* p(2×2) asymmetric-dimer phase of bare Ge(100), band of the symmetric C-H stretch of CH3 bonded to N (the lower in wavenumber of 2 such; one mode per cell) at the reacting site after the step Hf(NEtMe)4 → Hf(NEtMe)3* + NEtMe*, 1.3 nm² cell: r²SCAN+rVV10 (remark: the product may have lower forms) average interatomic distance in the bonds that stretch 1.101 angstrom, Cartesian harmonic force constant k coupling the two atoms along their bond 27.6 eV/Å²
* pristine Rh(111), band of the C-C stretch of CH bonded to two C and Rh (mixed with the bend of CH bonded to two C and Rh; the highest in wavenumber of 3 such; 2 modes per cell) at the reacting site after the step RuCp2 → Ru(C5H5)* + C5H5*, 1.0 nm² cell: DFT-PBEsol (remark: the product may have lower forms) average interatomic distance in the bonds that stretch 1.463 angstrom